Computed values

Zn2CdInGa2 [P4mm, No. 99] was studied in r2SCAN+D3(BJ)-ATM, where its mean atomic volume equals 18.8 Å³/atom.